DFT results

Ge1 Pt2 Si1 [No. 14] by r²SCAN+rVV10 (remark: doubtful: it includes the strain energy of another functional's geometry) => formation energy -0.58 eV/atom
Mo2 O12 Te1 W1 [No. 107] by rSCAN (remark: doubtful: it includes the strain energy of another functional's geometry) => formation energy -1.83 eV/atom
Lu1 Na1 S1 Se1 [No. 109] by vdW-DF-cx (remark: doubtful: it includes the strain energy of another functional's geometry) => formation energy -1.84 eV/atom
Ir1 Pt2 [No. 71] by DFT (PBE) => formation energy 0.09 eV/atom
perovskite BaZrS3 [No. 62] by PET-OMat-S (machine-learned potential) => formation energy -1.83 eV/atom
YSc5N6 [C2/m] by PET-OMAD-S (machine-learned potential) => formation energy -2.03 eV/atom
Pd1 Pt1 Te2 [No. 164] by DFT (PBE) (remark: doubtful: it includes the strain energy of another functional's geometry) => formation energy -0.16 eV/atom
S1 Se1 Ti1 [No. 186], atomically thin sheet, 1L by DFT-LDA (remark: doubtful: it includes the strain energy of another functional's geometry) => formation energy -1.25 eV/atom
Ni2 S2 Tl1 [No. 139] by DFT-LDA (remark: doubtful: it includes the strain energy of another functional's geometry) => formation energy -0.44 eV/atom
In1 O3 Sc1 [No. 161] by PW91 => formation energy -2.56 eV/atom
B2 N3 Sc1 [No. 12] by PET-OMAD-S (machine-learned potential) => formation energy -1.25 eV/atom
In2Al8P5Sb5 [Cm] by DFT (PBE) => formation energy -0.28 eV/atom
Br1 O1 V1 [No. 59] by DFT-LDA (remark: doubtful: it includes the strain energy of another functional's geometry) => formation energy -1.96 eV/atom
C5 Si5 Sn2 [No. 8] by DFT (PBEsol) => formation energy 0.64 eV/atom
Li2Ag2Sn2Sb3As [Fmm2] by PBE+D3 => formation energy -0.12 eV/atom
Na1 Tl1 [No. 221] by MACE-MPA-0 (machine-learned potential) => formation energy -0.11 eV/atom [measured: Na1 Tl1 (Fd-3m): formation enthalpy = -33.08 kJ/mol (298 K)]
Nb1 O5 V1 [No. 10] by DFT (PBE) => formation energy -2.39 eV/atom
Ge3 Pd3 Ta1 Ti2 [No. 38] by DFT (PBEsol) => formation energy -0.64 eV/atom
Ag1 O3 Sb1 [No. 167] by AM05 => formation energy -0.76 eV/atom
Pt2 S3 Se3 Sn1 [No. 8] by MACE-MPA-0+D3(BJ) (machine-learned potential) => formation energy -0.43 eV/atom
monoclinic GaAlO3 by PBE+D4 (remark: doubtful: it includes the strain energy of another functional's geometry) => formation energy -2.52 eV/atom
Ga10Sb7PAs2 [Pm] by DFT (PBEsol) => formation energy -0.15 eV/atom
Si5 Sn3 [No. 121] by PET-OMAD-S (machine-learned potential) => formation energy 0.28 eV/atom
S4 Se2 Sn3 [No. 12], atomically thin sheet, 1L by PBE+D3(BJ) => formation energy -0.41 eV/atom
Co1 Fe2 Mn3 Pt2 [No. 12] by MACE-MPA-0 (machine-learned potential) => formation energy -0.04 eV/atom
Fe2CoNi [Pmma] by PET-OMat-S (machine-learned potential) (remark: doubtful: it relaxed to a cell whose proportions differ from the given one's by over 8%) => formation energy -0.01 eV/atom
Ga4PSb3 [Amm2] by vdW-DF-cx => formation energy -0.14 eV/atom
Ge1 Mg1 O3 [No. 8] by DFT (PBEsol) => formation energy -2.00 eV/atom [measured: Ge1 Mg1 O3 (phase not stated): formation enthalpy = -1208.3 kJ/mol (298 K)]
C1 N2 Ti3 [No. 71] by DFT (PBE) => formation energy -1.50 eV/atom
Hf1 O6 Pb2 Ti1 [No. 87] by DFT-LDA (remark: doubtful: it includes the strain energy of another functional's geometry) => formation energy -2.69 eV/atom
Ag1 K2 P1 [No. 63] by PBE+D3(BJ) (remark: doubtful: it includes the strain energy of another functional's geometry) => formation energy -0.35 eV/atom
C1 N2 Nb2 V1 [No. 139] by PET-OMat-S (machine-learned potential) => formation energy -0.80 eV/atom